Simulation summary

rigid-ion Morse (force field) predicts that antiferrodistortive strontium titanate (ε_biax = -1.5% in the (001) plane) (remark: doubtful: this method may have relaxed the cell to another structure than the given one) has a softest optical mode frequency at q = 0 (negative if unstable) of 172.6 cm^-1.
MACE-MPA-0 (machine-learned potential) predicts that Sc2O2Se (space group I4/mmm) has a volume per atom of 14.9 Å^3/atom.